Calculated properties

| Compound | Space group | Method | Remark | Result |
|---|---|---|---|---|
| Al4N3P | P-43m | PBE0 | doubtful | calculated band-gap energy 1.3 eV |
| SnAg2Au | #38 | PW91 | - | DOS near E_F (about ±0.2 eV) 0.285 states/eV per atom |